Simulation summary

4H-carborundum, vacancy–N defect pair (Vac_Si–N_C), 4H polytype, charge -2, spin 1/2, on the hexagonal site of C and the quasi-cubic site of Si, about C1 symmetry, nucleus: C with 3 Si at 1.78 Å, 3.38 Å from the atom with the most spin by DD-PBE0 on HSE06 geometries → ¹³C isotropic hyperfine parameter a_iso 17.1 MHz, anisotropic ¹³C HFC A_aniso (A∥ = A_iso + 2A_aniso) 7.14 MHz, net unpaired spin inside the atomic Voronoi polyhedron 0.076 electrons
C (Fd-3m), Cl on C's site, charge -2, spin 1/2, about Cs symmetry, nucleus: C with 4 C at 1.53 to 1.59 Å, 4.56 Å from the atom with the most spin by hybrid DFT (HSE06) → ¹³C isotropic hyperfine parameter a_iso 25.1 MHz, anisotropic ¹³C HFC A_aniso (A∥ = A_iso + 2A_aniso) 0.46 MHz, net unpaired spin inside the atomic Voronoi polyhedron 0.011 electrons, s-projected spin magnetization within the atom's PAW sphere 0.003 electrons, p-orbital spin population in the atom's PAW sphere 0.001 electrons